At the r²SCAN level, Cl migration by the interstitial mechanism in MgO in Fm-3m (path: the lowest for long-range travel, charge +1) (remark: not checked against measurements) shows a lowest principal value of the migration dipole tensor, P_saddle − ⟨P_ground⟩ with the ground state averaged over its orientations (positive when it dilates the lattice) of -10.5 eV, a second-largest eigenvalue of the migration dipole tensor P_sad − ⟨Pgs⟩, ground state averaged over its orientations, positive sign for dilation of -2.1 eV and a highest principal value of the activation elastic dipole tensor (saddle point minus orientation-averaged ground state, positive for expansion) of 10.3 eV.

According to HSE06, Co migration by the interstitial mechanism in anatase TiO2 in I41/amd (path: the lowest for long-range travel, charge +3) (remark: a rival form or path lies close; the supercell may bias an open shell's anisotropy; not checked against measurements) has a lowest principal value of the migration dipole tensor, P_saddle − ⟨P_ground⟩ with the ground state averaged over its orientations (positive when it dilates the lattice) of -1.8 eV, a second-largest eigenvalue of the migration dipole tensor P_sad − ⟨Pgs⟩, ground state averaged over its orientations, positive sign for dilation of 1.4 eV and a highest principal value of the activation elastic dipole tensor (saddle point minus orientation-averaged ground state, positive for expansion) of 5.0 eV.

According to r²SCAN, diffusion of interstitial C in β-Si₃N₄ in P6₃/m, no. 176 (path: the lowest for long-range travel along one line, charge -2) (remark: not checked against measurements) has a lowest principal value of the migration dipole tensor, P_saddle − ⟨P_ground⟩ with the ground state averaged over its orientations (positive when it dilates the lattice) of -17.4 eV, a second-largest eigenvalue of the migration dipole tensor P_sad − ⟨Pgs⟩, ground state averaged over its orientations, positive sign for dilation of -1.9 eV and a highest principal value of the activation elastic dipole tensor (saddle point minus orientation-averaged ground state, positive for expansion) of 10.7 eV.

According to HSE06, Si migration by the interstitial mechanism in hexagonal La2O3 in P-3m1 (path: the lowest for long-range travel within one plane, charge 0) (remark: a rival form or path lies close; not checked against measurements) has a lowest principal value of the migration dipole tensor, P_saddle − ⟨P_ground⟩ with the ground state averaged over its orientations (positive when it dilates the lattice) of -9.5 eV, a second-largest eigenvalue of the migration dipole tensor P_sad − ⟨Pgs⟩, ground state averaged over its orientations, positive sign for dilation of 1.3 eV and a highest principal value of the activation elastic dipole tensor (saddle point minus orientation-averaged ground state, positive for expansion) of 10.8 eV.